Simulation summary

Task: estimate the LDA result for Pd2CuSn (space group I4/mmm) (remark: doubtful: it includes the strain energy of another functional's geometry).
Answer: enthalpy of formation -0.40 eV/atom

Q: What does HSE06 give for Ba2CaNbS6 (space group C2/m) (remark: doubtful: it includes the strain energy of another functional's geometry)?
A: The enthalpy of formation is -1.61 eV/atom.

Q: What does PBEsol give for ZnHg4Se5 (space group I-4m2)?
A: The enthalpy of formation is -0.29 eV/atom.

Task: estimate the PET-MAD-S 1.6 (machine-learned potential) result for NaZrS2 (space group R-3m, No. 166).
Answer: enthalpy of formation -1.77 eV/atom

Q: What does GAM give for ZrNi3B (space group Pm-3m, No. 221)?
A: The enthalpy of formation is -0.25 eV/atom.

Q: What does r2SCAN give for In2AlGaSe4 (space group Cm)?
A: The enthalpy of formation is -0.69 eV/atom.

Task: estimate the HSE06 result for Sn2GeC9 (space group P3m1, No. 156).
Answer: enthalpy of formation 1.04 eV/atom

Q: What does BEEF-vdW give for CaAlLaAg (space group P4mm, No. 99)?
A: The enthalpy of formation is -0.29 eV/atom.

Q: What does PBEsol give for Ca2Ga2O5 (space group Fmmm, No. 69)?
A: The enthalpy of formation is -2.45 eV/atom.

Task: estimate the MACE-MPA-0 (machine-learned potential) result for Mo3C2 (space group R-3c, No. 167).
Answer: enthalpy of formation -0.14 eV/atom
Measurements on Mo3C2 (phase not stated) find a formation enthalpy of -64 kJ/mol, or -0.133 eV/atom.

Task: estimate the mBEEF result for YBiO4 (space group C2/c, No. 15) (remark: doubtful: it includes the strain energy of another functional's geometry).
Answer: enthalpy of formation -2.24 eV/atom

Q: What does PBEsol give for RhCo2Al4 (space group R-3m, No. 166)?
A: The enthalpy of formation is -0.62 eV/atom.